hexagonal GaN, Re atom occupying a Ga lattice site (Re_Ga), charge +1, spin 1/2, about Cs symmetry, nucleus: Ga with 4 N at 1.93 to 1.98 Å, 3.28 Å from the atom with the most spin, mean of 2 alike by HSE06 (remark: the isotropic part lacks core polarization) → A_iso(⁶⁹Ga) 54.7 MHz, ⁶⁹Ga anisotropic hyperfine parameter b (A∥ = a + 2b) 3.52 MHz